At the r2SCAN+D3(BJ) level, a neutral Se antisite on the S site in TaWSSe3 (space group No. 156) (vs. pure elements, 24 atoms/cell) shows a formation energy of 0.4 eV. According to DFT-PBE, a neutral N vacancy defect (next to 3 In and 3 Sc) in YSc2In2N5 (space group No. 160) (vs. pure elements, 30 atoms/cell) has a formation energy of 1.8 eV.